Simulation summary

[r²SCAN ΔSCF] a-In–Ga–Zn–O with cation ratio In:Ga:Zn = 1:3:2, nearest metal to an H on metal at an O vacancy holding two H (charge 0) (remark: not checked against measurements; a learned potential made the glass; some sites aren't minima in HSE06; some sites include a lasting rearrangement of the glass): core-level Ga 2p binding-energy shift (relative to its element's mean in the defect-free film, mean over 8 sites where that is Ga) = 0.07 eV, core-level Ga 2p binding-energy shift (relative to its element's mean in the defect-free film, lowest of 8 sites where that is Ga) = -0.38 eV, core-level Ga 2p binding-energy shift (relative to its element's mean in the defect-free film, highest of 8 sites where that is Ga) = 0.54 eV, scatter (1σ) of the core-level Ga 2p binding-energy shift (over 8 sites where that is Ga) = 0.33 eV
[ωB97M-V/C-PCM//B3LYP-D4] the aqueous cleavage of the Si-O bond of Si(OSiH3)2(CH3)-OSiH3 (a cluster model of a low-k organosilicate) by OH⁻ with N(CH3)4⁺, 3 further explicit waters, etchant at 1 mol/L, its parts already together, associative path (remark: this method missed its lab check): Gibbs energy barrier at 25 °C (largest rise from the reactants or any minimum reached first) = 51.6 kJ/mol, log10 of the Eyring rate per bond in s⁻¹ (25 °C, 1 mol/L of preassociated etchant) = 3.8
[r²SCAN with half a core hole] a-InGaZnO4 (cooling rate 270 K/ps), O atom (of a hydroxyl; neighbours Ga at 1.87 Å (which has 4 O), In at 2.14 Å (6 O); H at 1.022 Å; 1.02 Å from the defect) at interstitial H (charge +1; as a hydroxyl; nearest metals Ga at 2.3 Å, Zn at 2.5 Å, Zn at 2.7 Å, In at 2.8 Å and In at 3.5 Å), 1 eV broadening, energy scale calibrated to ZnO's measured peak (remark: such values missed their lab check; a learned potential made the glass; includes a lasting rearrangement of the glass): onset of the O K-edge absorption (where the cross-section reaches 0.25 Mb) = 533.37 eV, centroid of the O K-edge absorption (over 528 to 548 eV) = 540.35 eV, peak energy of the O K-edge absorption (1st of 2 peaks) = 536.3 eV, peak energy of the O K-edge absorption (2nd of 2 peaks) = 542.1 eV
[r²SCAN ΔSCF] HfZrO4 [Pc], vacancy of O, polar orthorhombic phase, Hf and Zr in alternate (001) planes, charge +2, on the O site with 2 Hf at 2.04 to 2.14 Å and 1 Zr at 2.17 Å, atom: O with 2 Hf at 2.09 to 2.10 Å and 1 Zr at 2.25 Å, 2.4 Å from the defect (remark: such values missed their lab check): core-level O 1s binding-energy shift (relative to the same site in the perfect crystal) = 0.57 eV, core-level O 1s binding-energy shift (relative to the mean over O's sites in the perfect crystal) = 0.35 eV, initial-state part of the O 1s shift (relative to the same site in the perfect crystal) = 0.67 eV, final-state (screening) part of the O 1s shift (relative to the same site in the perfect crystal) = -0.10 eV
[LDA] rutile TiO2 with 2 Ti replaced by Al and 1 oxygen vacancy in a supercell of 8 formula units, lowest arrangement found, (101) film clamped to the lattice of MoO2, space group P1, the ideal rutile cell's axes (remark: the same calculation in r2SCAN+rVV10 missed its lab check; the cell is polar, so this may be a frozen ferroelectric's response; r2SCAN+rVV10 missed a lab check of how strain shifts anatase's soft mode; undoped rutile TiO2 comes out much too soft): soft-mode frequency along a = 220 cm-1, soft-mode frequency along b = 106 cm-1, soft-mode frequency along c = 117 cm-1, soft-mode share of the ionic permittivity along a = 0.28, soft-mode share of the ionic permittivity along b = 0.11, soft-mode share of the ionic permittivity along c = 0.51
[rev-vdW-DF2] IrAl [Pm-3m], (100) surface, outer planes as cut: Al/Ir/Al/Ir at depths of 0.0/1.5/3.0/4.5 Å (remark: not checked against measurements): surface energy (at mid-range chemical potentials) = 2.72 J/m2, surface energy (Al-poor limit) = 3.37 J/m2, surface energy (Al-rich limit) = 2.06 J/m2
[HISS] O-site N in amorphous Ga-Zn mixed oxide ([Ga]:[Zn] = 1:2), at an O site originally bonded to Ga at 1.89 Å, Zn at 1.96 Å, Zn at 2.01 Å, Zn at 2.02 Å (remark: a learned potential made the glass; not checked against measurements, and a related check on crystals missed; a single hole may be bound too weakly; one site in one model): effective correlation energy U = -0.10 eV
[rev-vdW-DF2//r²SCAN+rVV10] clean Ru(0001), reaction [C6H15O3Si]* + Ru(chd)(CO)3 → [C6H15O3Si]Ru(chd)(CO)2* + CO (Ru(chd)(CO)3 = tricarbonyl(1,3-cyclohexadiene)ruthenium) at a full inhibitor layer of trimethoxy(propyl)silane (bound by Si(nPr)(OMe)3 → SiC6H15O3* + ½ H2; 1.9 per nm²), 1.57 nm² cell (remark: not checked against measurements): transition-state energy (relative to the separated reactants) = 1.43 eV, activation barrier (from the adsorbed state) = 2.01 eV, reaction energy (from the separated reactants to the adsorbed products) = 1.19 eV, reaction energy (from the separated reactants to the separated products) = 1.36 eV